Calculated properties

formula & symmetry & theory & energy relative to the composition-weighted average of MgHg2STe2 and MgHg2SSe2 in their P3m1 forms [meV/atom] \\
\hline
monoclinic Hg4Mg2S2Te3Se & Cm & PBEsol & -2.813 \\
monoclinic Hg4Mg2S2TeSe3 & Cm & PBEsol & -3.895 \\